Simulation summary

PtSiO4 (space group I41md) by DFT-HSE06 → mean atomic volume 9 Å³/atom